Calculated properties

1. Ti3Rh2In3 (P-62m): DFT-r2SCAN energy of formation -0.56 eV/atom
2. CaBF5 (Pmn2_1): DFT-r2SCAN energy of formation -3.54 eV/atom